DFT results

compound & symmetry & case & theory & remark & result \\
\hline
monoclinic Y₅LaC₃Se₃ & No. 8 & - & r2SCAN meta-GGA & - & mean distance from Y to its 3 nearest neighbours 2.569 Å; mean distance from La to its 3 nearest neighbours 2.674 Å \\
monoclinic gadolinium bismuth oxide (GdBiO₄) & No. 14 & (001)-oriented surface, thickness t = 3.9 Å & r2SCAN meta-GGA & - & net moment 1.2 μB per atom \\
tetragonal intermetallic Y₅ScCu₄ & No. 123 & neutral Sc-on-Cu antisite defect (site 1 of 2), 40-atom supercell & DFT (PBEsol) & - & density of states within about 0.4 eV of the Fermi level 1.027 states/eV per atom \\
orthorhombic yttrium scandium indium nitride (YSc₂InN₄) & No. 65 & neutral In-on-Sc antisite defect, 32-atom supercell & DFT-LDA & - & theoretical widest gap near the Fermi level 0.821 eV; theoretical gap between filled and empty levels 0.821 eV \\
trigonal intermetallic Fe₇Co₂ & No. 164 & - & EAM (force field) & - & volume 12 Å³ per atom \\
ZnB2CrO6 & R-3 & neutral B-on-Zn antisite, 40-atom cell, from the pure elements & HSE06 hybrid DFT & doubtful: it includes the strain energy of another functional's geometry & defect formation energy -0.6 eV \\
tetragonal intermetallic SrAgIn₂Sn & No. 107 & - & DFT (PBEsol) & - & lowest optical phonon at the zone centre (negative if imaginary) 49.16 cm⁻¹ \\
tetragonal intermetallic CoPtNi₃Al₃ & No. 99 & neutral Ni-on-Co antisite defect, 32-atom supercell & r²SCAN+rVV10 & - & density of states within about 0.4 eV of the Fermi level 0.667 states/eV per atom \\